Formula, Space group, System, Method, Remark, Result
the gas-phase ion-pair formation e⁻ + MgCpPh → MgPh⁺ + Cp⁻ + e⁻, -, -, r2SCAN-D4//ωB97X-D3(BJ), not checked against measurements, reaction threshold energy from thermochemistry at 0 K 8.44 eV
(111) face of bare nickel, -, "ordered monolayer of the thiol C12H26S (R-SH → RS* + ½ H2, R = dodecyl), 5.5 molecules/nm², 2 per cell", r2SCAN+rVV10 on rev-vdW-DF2 geometries, this kind of calculation missed its lab check; such changes were mostly too negative; not fully relaxed, work function shift ΔΦ on coating -1.58 eV
amorphous Ga-Zn oxide (Ga:Zn = 1:1), -, "O atom (neighbours Ga at 1.91 Å (which has 5 O), Zn at 1.98 Å (4 O), Zn at 2.00 Å (5 O), Zn at 2.02 Å (4 O)), defect-free, quenched sample 8, 1 eV broadening, energy scale calibrated to ZnO's measured peak", LAK with a full core hole on r2SCAN geometries, such values missed their lab check; a learned potential made the glass, oxygen K-edge XAS onset (0.25 Mb cross-section threshold) 532.21 eV; center of gravity of the O K-edge absorption from 528 to 548 eV 538.83 eV; energy of the 1st of 4 peaks in the oxygen K-edge X-ray absorption spectrum 535.7 eV; O K-edge photoabsorption peak location (no. 2 of 4) 537.4 eV; oxygen K-edge NEXAFS peak position (3rd peak out of 4) 541.5 eV; O K-edge XANES peak energy (peak 4 of 4) 544.7 eV
otherwise hydrogen-covered 4H-SiC(000-1), -, "reaction PH3(g) → PH2* + H* (dissociative adsorption) at two neighbouring top atoms (bare C and bare C), surface supercell of 0.98 nm²", ωB97M-V//r2SCAN+rVV10, r2SCAN+rVV10 missed its lab check on barriers; a spin crossing wasn't calculated, Ea (relative to the adsorbed state) 0.10 eV; relative energy of the transition state (zero = separated reactants) -1.83 eV; reverse barrier 2.59 eV
protonolysis reaction SnCl3I(g) + HI(g) → SnCl2I2(g) + HCl(g), -, -, transition-state theory with Eckart tunneling on ωB97M-V//ωB97X-D3(BJ), this method missed its lab check on rates, common logarithm of the limiting high-pressure reaction probability per collision at 100 °C -15.2; common logarithm of the limiting high-pressure reaction probability per collision at 200 °C -12.8; common logarithm of the limiting high-pressure reaction probability per collision at 300 °C -11.2; common logarithm of the limiting high-pressure reaction probability per collision at 400 °C -10.0
hexagonal MoSi2, -, W at an interstitial site, r2SCAN meta-GGA, the guest may have taken a host atom's site; this charge state isn't settled, "shortest W–Si separation, defect charge -2 2.44 Å"
"Hf0.5Zr0.5O2 (polar orthorhombic, No. 29) doped with Sr and Nb on 6.25% and 12.5% of the cation sites respectively", -, "zero pressure, one Hf13Zr13Nb4Sr2O64 SQS", r2SCAN+rVV10, not checked against measurements, "isotropic aggregate bulk modulus, (KV + KR)/2 197 GPa; shear modulus G (VRH) 97 GPa"
"(0001) face of hexagonal-phase La2O3 after hydroxylation, with OH at an areal density of 10.0 nm⁻²", -, "O atom (in C4H13N2OZr; bonded to H and Zr; accepting an H bond from O) of the adsorbed product of the step O-Zr(NMe2)3* + H2O → O-Zr(NMe2)2(OH)* + HNMe2 (earlier: Zr(NMe2)4 binds at O-H and loses NMe2 as HNMe2), adsorption density 0.83 nm⁻²", r2SCAN ΔSCF on r2SCAN+rVV10 geometries, "its lab check passed, but had no case like this; one of several forms of this termination; the surface is metastable, as it has a lower form; the substrate's O line converged slowly; the product may have lower forms; a little less sure, as it converged slowly", O 1s BE shift from the substrate signal 2.21 eV; relaxation contribution to the O 1s chemical shift with respect to the substrate peak 1.67 eV
fluorinated rutile SnO2(110) surface with F coverage of 9.3 nm⁻², -, "reaction Sn(N2H4)* + 4 F* → Sn vacancy + SnF4(N2H4)(g) at a top Sn atom (originally bonded to 5 O and 1 F), cell area 1.29 nm²", RPBE//r2SCAN+rVV10, not checked against measurements; a state may be metastable; sensitive to the slab's thickness, ΔE_des of the etch product 1.97 eV
gaseous RuCl2(CO), -, name: carbonyldichlororuthenium, G0W0@ωB97X-D3(BJ)//ωB97X-D3(BJ), not checked against measurements, "vertical ionization energy from occupied level 19 (counted from the HOMO, degenerate levels as one) 35.8 eV"
amorphous In-Ga-O with In:Ga = 2:1, -, "Ga atom (bonded to 4 O; 3.19 Å from the defect) at interstitial H (charge -1; as a hydroxyl; nearest metals Ga at 2.4 Å, In at 2.7 Å, In at 2.8 Å, Ga at 2.8 Å and In at 3.0 Å)", HSE06 on r2SCAN geometries, "such values missed their lab check; a learned potential made the glass; it may ionize in a larger cell; metals trap two of the electrons, and in HSE06 such forms are almost never as stable as charge +1", ⁷¹Ga quadrupole coupling constant (C_Q) -22.3 MHz
Si–N bond cleavage by F⁻ in the silicon nitride cluster model Si(OH)3-NHSiH3 in aqueous solution, -, "2 additional explicit H₂O, etchant at 1 mol L⁻¹, associative reaction path", r2SCAN-D4/SMD//B3LYP-D4, "this method missed its lab check; in ωB97M-V/SMD it lies below a neighboring minimum, so is no barrier from that side", "free energy of the H-transfer transition state TS3 relative to the isolated reactants at 25 °C 35.4 kJ mol⁻¹; G_rel of the 4th TS (Si–N bond-breaking step, 25 °C, separated reactants as reference) 27.9 kJ mol⁻¹"
aqueous oxidation of the Si-Si bond of SiH2-SiH2 in the ring SiH2(SiH2)5 (a cluster model of amorphous silicon) by H2O2, -, "3 addl. explicit H2O, 1 M etchant, alt. path (not lowest found), stepwise oxidation", ωB97M-V/SMD//B3LYP-D4, this method missed its lab check, "effective activation Gibbs energy at 25 °C (maximum rise above the lowest preceding minimum, reactants included) 131.0 kJ mol⁻¹"
surface-hydroxylated bixbyite-structured Y2O3(111) bearing 3.1 bridge-bonded OH per nm², -, "O atom (in ClMoO2; bonded to Mo) of reacted MoO2Cl2 (split into ClMoO2 (on O and Y) and Cl (on Y)), adsorption density 0.52 nm⁻²", r2SCAN ΔSCF on r2SCAN+rVV10 geometries, "its lab check passed, but had no case like this; other products may be lower", "binding energy Eb of the oxygen 1s level with respect to the vacuum level of the surface without adsorbates (calibrated to one measured line) 534.68 eV; O 1s BE shift from the substrate signal 1.79 eV; O 1s CLS in the initial-state approximation, relative to the substrate peak 2.02 eV; relaxation contribution to the O 1s chemical shift with respect to the substrate peak -0.23 eV"
"Br in bcc Mo at the Σ = 3 symmetric tilt boundary, GB plane (111), rotation axis [1-10]", -, area per solute atom of 0.69 nm², r2SCAN meta-GGA, not checked against measurements, energy change on moving the solute from a substitutional site in bulk Mo to its most stable site on either fracture surface -6.50 eV
transition state for the gas-phase protolysis reaction TaBr3F2 + HF → TaBr2F3 + HBr, -, singlet reaction channel, ωB97X-D3(BJ), -, Ta···Br separation in the bond undergoing cleavage 2.75 Å; Ta–Br Mayer BO (bond being broken) 0.51; H···F separation in the bond undergoing cleavage 1.24 Å; H–F Mayer BO (bond being broken) 0.34; length of the forming Ta–F bond 2.07 Å; Mayer bond order of the developing tantalum–fluorine bond 0.58
amorphous In-Ga-Zn oxide (In:Ga:Zn = 5:1:3), -, "11 non-hydroxyl O atoms (those within 4 Å of the defect) at interstitial H (charge -1; as a hydroxyl; nearest metals Zn at 2.4 Å, Zn at 2.5 Å, In at 2.7 Å, In at 3.0 Å and Zn at 3.1 Å)", r2SCAN meta-GGA, "not checked against measurements; a learned potential made the glass; it may ionize in a larger cell; metals trap two of the electrons, and in HSE06 such forms are almost never as stable as charge +1; without the cell's charged background, about 0.2 eV higher per unit of positive charge", "mean O 1s ΔBE (initial state, same atoms, defective minus defect-free) -0.06 eV"
InP(110)-supported Mo_2 cluster (bare support), -, "lowest-energy structure found, surface reactions included", r2SCAN+rVV10, "an atom lies within the surface; the lowest form lies wholly beneath the top layer; it reacts with the surface, and a lower structure may well be missing", minimum Mo–Mo distance within the cluster 2.90 Å; net Bader charge of the cluster 1.43 e; total Hirshfeld spin moment of the cluster 1.5 Bohr magnetons; adhesion energy relative to the free cluster frozen in its supported geometry (positive = bound) 7.47 eV
"AlP:Sn (F-43m, [Sn] = 1.5×10²¹ cm⁻³, 6.25% of the Al sublattice)", -, "periodic neutral impurities, r2SCAN lattice of the undoped host, spin-orbit coupling neglected", r2SCAN meta-GGA, not checked against measurements, computed undoped band-gap energy Eg0 1.933 eV
Ge(111) covered by 1 ML H (one per top Ge atom), -, "etch step (*Ge)3GeI + I2(g) → (*Ge)2GeI2 + *GeI (I2 breaking the Ge-Ge back bond), cell area 1.25 nm²", r2SCAN+rVV10, "not checked against measurements; a ligand bridges two atoms, which the equation doesn't show; other bonds change too", energy of the product relative to the separated reactants 1.33 eV
HfO2/SiO2 on Si0.5Ge0.5(001) strained to Si, -, "Si atom (bonded to 1 O at 1.65 Å, 1 Cl at 2.07 Å, 1 Si at 2.31 Å and 1 Ge at 2.32 Å; bonded to the added Cl; 0.8 Å into the Si0.5Ge0.5 from the Si0.5Ge0.5/SiO2 interface at the channel's upper face) at a Si dangling bond (backed by one Ge, one O and one Si) with added Cl (charge 0; 0.2 Å into the Si0.5Ge0.5 from the Si0.5Ge0.5/SiO2 interface at the channel's upper face) in a stack", HSE06 ΔSCF, atoms' shifts narrowly missed their lab check; one small model of the interface; the alloy is an ordered stand-in; the frozen core made Si's shifts 12% too large in test molecules, Si 2p BE shift (reference: mean line position inside defect-free Si0.5Ge0.5) 1.66 eV
Li on Ti's site in amorphous TiSi, -, mean over sites, r2SCAN meta-GGA, not checked against measurements; a learned potential made the glass; sites were chosen for an easy hop of the host's atom, binding energy to a neighboring Ti vacancy (positive = attractive) -0.06 eV; activation barrier for a jump into an adjacent vacant Ti site 0.27 eV
alpha-Al2O3, R-3c, "Ca on Al's site, charge +1, spin 1, about C1 symmetry, nucleus: Al with 6 O at 1.85 to 1.97 Å, 1.87 Å from the atom with the most spin", DD-PBE0 on HSE06 geometries, the isotropic part lacks core polarization, ²⁷Al isotropic hyperfine coupling constant -6.19 MHz; b(²⁷Al) = (A∥ − A_iso)/2 0.36 MHz
Al3 In1 P4, No. 215, "O at an interstitial site, ordered phase of the alloy", r2SCAN meta-GGA, this charge state isn't settled, "net atomic charge of O from Bader analysis, defect charge state +2 -1.59 e"